Computed values

Q: What does r²SCAN+rVV10 give for the band of the O-H stretch of hydrogen-bonded OH bonded to two Al and Hf (2 modes per cell) at the reacting site before the step O-H* + O-HfCl3* → (O)2HfCl2* + HCl (earlier: HfCl4 binds at O-H and loses Cl as HCl) on surface-hydroxylated α-Al<sub>2</sub>O<sub>3</sub>(0001) with bridge-bonded OH at an areal density of 15.3 nm⁻² (1.4 nm² supercell)?
A: The avg. bond length (stretching bonds) is 0.986 angstrom, the Cartesian spring constant between the bonded atoms along the internuclear axis is 38.9 eV/Å² and the H-bond contact distance between H and O is 2.03 angstrom.